Calculated properties

MgReSbBi in I4/mmm, at 3 GPa by WC -> density of states N(E) averaged over approximately E<sub>F</sub> ± 0.2 eV 0.780 states/eV per atom
IrCo3 in Cmc21, +1.6% biaxial strain in the (001) plane, other dimensions held by DFT (PBE) -> density of states N(E) averaged over approximately E<sub>F</sub> ± 0.2 eV 1.096 states/eV per atom, DOS spin polarization near E<sub>F</sub> -31.66 %, maximum atom-resolved spin moment 1.793 μ_B, mean in-plane stress (negative in compression) 7.842 GPa
Na<sub>2</sub>FeO<sub>4</sub> in Cmcm, -0.8% biaxial strain in the (001) plane by PET-OMat-S (machine-learned potential) -> E(ε) − E(0) 0.413 meV/atom, mean in-plane stress (negative in compression) -0.576 GPa
BaSnO<sub>2</sub> in P4mm by rev-vdW-DF2 -> V/N 18.5 Å³ per atom